First-principles data

ordered ZnSe0.75Te0.25 [Pmm2], [100]–[001] shear strain: +5.4% / HSE / calculated minimum direct energy gap: 2.143 eV
InGa2AlAs4 [I-4] / r²SCAN / lowest zone-center optical phonon frequency (negative if imaginary): 75.96 cm-1
MgAu2F8 [C2/m], -1.5% biaxial strain parallel to (001) / HSE06+D3(BJ) / lowest zone-center optical phonon frequency (negative if imaginary): 29.74 cm-1
Na3AlP2 [Ibam] / PET-OMAD-S (machine-learned potential) (remark: without LO-TO splitting) / highest phonon wavenumber at q = 0 (without LO–TO splitting): 400 cm-1
RhPdZnAl [P4mm], under 6 GPa / optB88-vdW / density of states N(E) averaged over approximately EF ± 0.2 eV: 0.300 states/eV per atom / average Fermi velocity: 6.018 10⁵ m/s
Nb2TiNi [P4mm] / r²SCAN / atomic volume: 15.9 Å^3/atom
PtAgCu2 [I4/mmm] / EAM (force field) / second-order elastic constant C44: 78.07 GPa / ν (Hill average): 0.357 / longitudinal wave speed cL in a polycrystal: 3.911 km/s / polycrystalline shear wave velocity: 1.843 km/s / θD from elastic constants: 259.3 K
AgInGeSe4 [I-4] / GGA-PBEsol (remark: without LO-TO splitting) / highest phonon wavenumber at q = 0 (without LO–TO splitting): 270 cm-1
Ag2PbTe3 [Imm2] / HISS / density of states N(E) averaged over approximately EF ± 0.2 eV: 0.057 states/eV per atom
Cd2HgZnS4 [R3m] / GGA-PBEsol / bulk modulus: 64 GPa
ZrWIr6 [P-6m2], at the lattice parameters of TaWIr6 / GGA-PBEsol / density of states N(E) averaged over approximately EF ± 0.2 eV: 0.408 states/eV per atom
Sc2InSe [R-3m] / GGA-PBEsol / density of states N(E) averaged over approximately EF ± 0.2 eV: 0.555 states/eV per atom / average Fermi velocity: 3.763 10⁵ m/s / G_VRH: 38.80 GPa / Young's modulus (Voigt–Reuss–Hill average): 99.44 GPa / second-order elastic constant C11: 125.3 GPa / second-order elastic constant C12: 35.65 GPa
Sc2GeTe4 [C2/m] / MACE-MPA-0 (machine-learned potential) / atomic volume: 29.9 Å^3/atom
Sc2ZnGeN4 [I-4], +2.4% biaxial strain in the (110) plane / r²SCAN / atomic volume: 13.2 Å^3/atom
Cd2GeSiP4 [I-4] / r²SCAN / enthalpy of formation: -0.23 eV per atom
Au2CdGeSe2S2 [P1] / r²SCAN / reciprocal of the direction-averaged inverse hole effective mass: 0.597 m_0